Computed values

| compound | system | functional | remark | result |
|---|---|---|---|---|
| the reaction hfac* + H2O* → Hhfac* + OH* on Ru(0001) | Hhfac: hexafluoroacetylacetone (enol), hfac: hexafluoroacetylacetonate | harmonic transition-state theory on r2SCAN+rVV10//rev-vdW-DF2 | the same calculation in rev-vdW-DF2 missed its lab check on barriers | log10 of the backward rate constant in s⁻¹ (300 °C, per site at unit coverages) 11.6 |
| CH3CH(CH3)NCHCHNH* → CH3CH(CH3)NCHCHN* + H* on Ni/Si-terminated NiSi(111) | - | harmonic transition-state theory on r2SCAN+rVV10//rev-vdW-DF2 | the same calculation in rev-vdW-DF2 missed its lab check on barriers | log10 of the backward rate constant in s⁻¹ (300 °C, per site at unit coverages) 2.9; log10 of the reaction probability per collision from the gas (300 °C) 0.0 |
| conversion of adsorbed MoOCl4 and adsorbed SiCl3 into adsorbed MoOCl3 and adsorbed SiCl4 on Si-terminated tetragonal MoSi2(112) | - | harmonic transition-state theory on r2SCAN+rVV10//rev-vdW-DF2 | the same calculation in rev-vdW-DF2 missed its lab check on barriers; a lower path, on which other bonds change too, may exist; a much lower path may exist; further bonds break past the saddle | log10 of the backward rate constant in s⁻¹ (300 °C, per site at unit coverages) -6.8 |
| step in which adsorbed TaCl5 and adsorbed AlI3 react to give adsorbed AlClI3 and adsorbed TaCl4 on Al-terminated Al3Ta(110) | - | harmonic transition-state theory on RPBE//rev-vdW-DF2 | a bond is so stretched that an adsorbate may be little more than its pieces; the program warned about an electronic state; the path may rise further; a much lower path may exist; only an estimate, as no saddle converged; further bonds break past the saddle | log10 of the backward rate constant in s⁻¹ (300 °C, per site at unit coverages) -1.8 |
| reaction WF6* + Si* → WF5* + SiF* on Si-terminated tetragonal WSi2(112) | - | harmonic transition-state theory on optB88-vdW//rev-vdW-DF2 | the same calculation in rev-vdW-DF2 missed its lab check on barriers; the surface itself rearranges; DFT didn't follow the whole path | log10 of the backward rate constant in s⁻¹ (300 °C, per site at unit coverages) -0.6 |
| hfac* + CH3CH2OH* → Hhfac* + CH3CH2O* on Cu(111) | Hhfac: hexafluoroacetylacetone (enol), hfac: hexafluoroacetylacetonate | harmonic transition-state theory on r2SCAN+rVV10//rev-vdW-DF2 | the same calculation in rev-vdW-DF2 missed its lab check on barriers | log10 of the backward rate constant in s⁻¹ (300 °C, per site at unit coverages) 12.7 |
| the reaction AlH(CH3)2* → Al(CH3)2* + H* on Al/Ni-terminated NiAl(110) precovered with 8.5 CO per nm² | 0.94 nm² cell | harmonic transition-state theory on RPBE//rev-vdW-DF2 | the products may have a lower form, or attract | log10 of the backward rate constant in s⁻¹ (300 °C, per site at unit coverages) 4.9 |
| elementary step AlH(CH3)2Br* → AlH(CH3)Br* + CH3* on Al-terminated γ-phase TiAl(110) | - | harmonic transition-state theory on r2SCAN+rVV10//rev-vdW-DF2 | the same calculation in rev-vdW-DF2 missed its lab check on barriers; the slab's lower magnetic state isn't used; further bonds break past the saddle | log10 of the backward rate constant in s⁻¹ (300 °C, per site at unit coverages) 9.1 |
| CHNH2* dissociation to NH2* + CH* on TaSi2(10-12)-Si | - | harmonic transition-state theory on r2SCAN+rVV10//rev-vdW-DF2 | the same calculation in rev-vdW-DF2 missed its lab check on barriers | log10 of the backward rate constant in s⁻¹ (300 °C, per site at unit coverages) -8.1 |
| reaction MoCp2* + O* → Mo(cyclo[CCHCHCHCH])(Cp)* + OH* on Mo(111) | - | harmonic transition-state theory on optB88-vdW//rev-vdW-DF2 | the same calculation in rev-vdW-DF2 missed its lab check on barriers; a lower minimum than the products' lies just after the saddle | log10 of the backward rate constant in s⁻¹ (300 °C, per site at unit coverages) 7.8 |
| scission of surface-bound W(CH2)(CH3)5 into surface-bound W(CH3)5 and CH2 on W(110) | - | harmonic transition-state theory on r2SCAN+rVV10//rev-vdW-DF2 | the same calculation in rev-vdW-DF2 missed its lab check on barriers; a lower path, on which other bonds change too, may exist; a reactant or product has no intact minimum | log10 of the backward rate constant in s⁻¹ (300 °C, per site at unit coverages) -2.1 |
| Mo(CO)5* dissociation to Mo(CO)4* + CO* on Mo3Si(110)-Si | - | harmonic transition-state theory on rev-vdW-DF2 | this method missed its lab check on barriers; the saddle is mainly another motion than the bond's breaking | log10 of the backward rate constant in s⁻¹ (300 °C, per site at unit coverages) 2.0 |
| SiH3N(C(CH3)(NCH3))(CH3)_ad → SiH2N(C(CH3)(NCH3))(CH3)_ad + H_ad on NiSi2(111) (Si termination) | - | harmonic transition-state theory on RPBE//rev-vdW-DF2 | it probably has a faster way to split | log10 of the backward rate constant in s⁻¹ (300 °C, per site at unit coverages) 4.7; log10 of the reaction probability per collision from the gas (300 °C) -10.8 |
| reaction Al(iPr-amd)I* → Al(iPr-amd)* + I* on Al/Co-terminated CoAl(110) | iPr-amd: N,N'-diisopropylacetamidinate | harmonic transition-state theory on optB88-vdW//rev-vdW-DF2 | the same calculation in rev-vdW-DF2 missed its lab check on barriers | log10 of the backward rate constant in s⁻¹ (300 °C, per site at unit coverages) 9.1 |
| the reaction Sc(cyclo[C(CH2)CHCHCHCH])(MeCp)2* → Sc(MeCp)2* + cyclo[C(CH2)CHCHCHCH]* on Al/Sc-terminated Al3Sc(111) | - | harmonic transition-state theory on optB88-vdW//rev-vdW-DF2 | the same calculation in rev-vdW-DF2 missed its lab check on barriers; the path may rise further; the path may not begin at the reactant's pose; only an estimate, as no saddle converged | log10 of the backward rate constant in s⁻¹ (300 °C, per site at unit coverages) 6.2 |
| Al(C2H5)3F(ads) → Al(C2H5)2F(ads) + C2H5(ads) on mixed-terminated (Al/Rh) RhAl(110) | - | harmonic transition-state theory on r2SCAN+rVV10//rev-vdW-DF2 | the same calculation in rev-vdW-DF2 missed its lab check on barriers | log10 of the backward rate constant in s⁻¹ (300 °C, per site at unit coverages) 8.1 |